Computed values

- HfTa2NbC4 (space group Cmmm, no. 65), +3% uniaxial strain along [100], other dimensions held: PBE calculated band gap 0.00 eV
- GaAl3B2P6 (space group Cm, no. 8), -1.5% biaxial strain in the (100) plane: PBE longest distance from P to its first shell of neighbours 2.389 Å, strain normal to the (100) plane 0.925 %